Calculated properties

formula	space group	system	theory	remark	result
α-quartz SiO2	-	vacancy-F pair (V_O–F_O), charge 0, spin 1/2, about C1 symmetry, nucleus: O with 2 Si at 1.61 to 1.62 Å, 3.41 Å from the atom with the most spin	PBEsol on HSE06 geometries	-	¹⁷O isotropic hyperfine coupling constant -35.4 MHz; ¹⁷O anisotropic HFCC A_aniso (A∥ = A_iso + 2A_aniso) -2.48 MHz; e²qQ/h for ¹⁷O -5.10 MHz; Voronoi spin population of the atom 0.021 electrons
o-HfO2	No. 29	C atom occupying an O lattice site (C_O), charge +3, spin 1/2, on the O site with 4 Hf at a mean 2.18 Å, about C1 symmetry, nucleus: O with 1 C at 1.39 Å and 3 Hf at 2.15 to 2.44 Å, 1.39 Å from the atom with the most spin	r²SCAN on HSE06 geometries	the electron may be partly the host's own; in a test radical the isotropic part was over 25% off the all-electron value	¹⁷O isotropic hyperfine coupling constant -19.3 MHz; ¹⁷O anisotropic HFCC A_aniso (A∥ = A_iso + 2A_aniso) -14.9 MHz